Simulation summary

Boltzmann equation in r²SCAN, with Hg's mass set to 65.4 run on CuHg2AlS4 (I-4), temperature: 300, mass of: Hg, mass: 65.4 finished: Tr(κph)/3 at T = 300 K from the phonon Boltzmann equation at the r2SCAN level, with one atomic species assigned a different mass = 1.53 W/(m K), largest principal value of the r2SCAN BTE lattice thermal conductivity tensor at 300 K with the mass of one element artificially altered = 1.71 W/(m K), smallest principal component of the lattice thermal conductivity tensor at 300 K from the Boltzmann transport equation with r²SCAN and a modified mass for one element = 1.44 W/(m K), κ_lat anisotropy ratio (max/min) at 300 K from the r2SCAN phonon BTE with mass substitution on a single element = 1.19, isotopically pure average lattice thermal conductivity at 300 K (r2SCAN, BTE, one element's mass changed) = 1.53 W/(m K), mean relative phonon linewidth at 300 K (BTE, r2SCAN, one element's mass changed) = 5.20 %
r²SCAN, with independent particles run on V3Zn (Cmmm) finished: optical constant k of the film at 248 nm = 2.98, optical constant n of the film at a wavelength of 248 nm = 1.38
r²SCAN+DMFT at 600 K with J = 0.57 eV, no U on the anions and a fixed double counting run on CoTi2Se4 (C2/m), j: 0.57, double counting: fixed, bands: r2scan, kelvin: 600, wavelength: 5000 finished: paramagnetic gap from the DMFT optics calculation = 0.0 eV, 5000 nm optical reflectivity within DMFT = 78 %, optical absorption coefficient α at λ = 5000 nm (DMFT) = 19.4 per μm, DMFT optical spectral weight below 0.5 eV relative to band theory = 71 %, solar absorptivity of the planar metal surface from dynamical mean-field theory = 60.1 %, visible light transmittance of a 10 nm metal film (DMFT) = 43 %
HSE06 run on CaNb2O6 (Cmcm) finished: net spin moment = 0.0 μB per atom